DFT results

Compound, Case, Theory, Density of states within about 0.4 eV of the Fermi level [states/eV per atom]
B11 TiAu, "Y dopant on a Ti site, sublattice concentration 1/16", HSE06, 0.422